LiPbSi in P63/mmc (on the lattice of LiPbGe) was studied in MACE-MPA-0 (machine-learned potential), where its lowest optical phonon at the zone centre (negative if imaginary) equals 34.83 cm⁻¹.
ordered In0.2Ga0.4Al0.4Sb in Imm2, No. 44 was studied in MACE-MPA-0 (machine-learned potential), where its lowest optical phonon at the zone centre (negative if imaginary) equals 41.98 cm⁻¹.
Within SevenNet-0 (machine-learned potential), TaScBa2O6 in Amm2, No. 38 is found to have a lowest optical phonon at the zone centre (negative if imaginary) of 84.32 cm⁻¹.
ScN in P63/mmc, No. 194 (pressurized to 10 GPa) was studied in PET-OMAD-S (machine-learned potential), where its lowest optical phonon at the zone centre (negative if imaginary) equals 283.9 cm⁻¹.
Within PBE, TiGeO4 in Cmmm, No. 65 ((001) plane strained biaxially by +0.8%) is found to have a lowest optical phonon at the zone centre (negative if imaginary) of 42.41 cm⁻¹.
ordered Ta0.75Nb0.25Ni2 in P3m1, No. 156 was studied in PET-OMat-S (machine-learned potential), where its lowest optical phonon at the zone centre (negative if imaginary) equals 57.69 cm⁻¹.
Within MEAM (force field), Fe2Mn in Cmme, No. 67 is found to have a lowest optical phonon at the zone centre (negative if imaginary) of 51.25 cm⁻¹.
Within PBEsol, HgK2O2 in I4/mmm, No. 139 (under uniaxial strain of -0.5% in the [110] direction) is found to have a lowest optical phonon at the zone centre (negative if imaginary) of 81.92 cm⁻¹, a mean electronic relative permittivity of 3.170 and a long-wavelength refractive index (mean over directions) of 1.780.
BiAuCu2 in F-43m, No. 216 was studied in PBE, where its lowest optical phonon at the zone centre (negative if imaginary) equals 41.12 cm⁻¹.
Within MACE-MPA-0 (machine-learned potential), TaB2 in P63/mmc is found to have a lowest optical phonon at the zone centre (negative if imaginary) of 80.19 cm⁻¹.
Sc2MgGeO6 in P4/mmm, No. 123 was studied in MACE-MPA-0 (machine-learned potential), where its lowest optical phonon at the zone centre (negative if imaginary) equals -268.9 cm⁻¹.
Within r2SCAN, VBGe2 in P3m1, No. 156 is found to have a lowest optical phonon at the zone centre (negative if imaginary) of 146.9 cm⁻¹.
Within PBEsol, Al2Ga in P-3m1, No. 164 is found to have a lowest optical phonon at the zone centre (negative if imaginary) of 69.51 cm⁻¹.
ordered Hg0.5Zn0.5S in P3m1, No. 156 (ε_biax = -3.6% in the (0001) plane, all other strains zero) was studied in PBEsol, where its lowest optical phonon at the zone centre (negative if imaginary) equals 25.41 cm⁻¹.
ordered In0.5Al0.5P0.5As0.5 in P3m1, No. 156 was studied in PET-OMAD-S (machine-learned potential), where its lowest optical phonon at the zone centre (negative if imaginary) equals 62.11 cm⁻¹.
Within r2SCAN+D3(BJ)-ATM, tetragonal NbKO3 (under uniaxial strain of -2.25% in the [110] direction) is found to have a lowest optical phonon at the zone centre (negative if imaginary) of -26.08 cm⁻¹, a mean electronic relative permittivity of 5.015 and a long-wavelength refractive index (mean over directions) of 2.239. Measurements on unstrained NbKO3 (Amm2) find an electronic permittivity of 4.69 and a refractive index of 2.2 (single crystal, at 633 nm).